Computed values

Pb3SeTe2 (Immm); DFT (PBEsol); theoretical VBM–CBM gap: 0.4 eV
Ag5BiTe6 (C2/m), (010) facet, 18.6 Å film; hybrid DFT (HSE06); theoretical VBM–CBM gap: 0.0 eV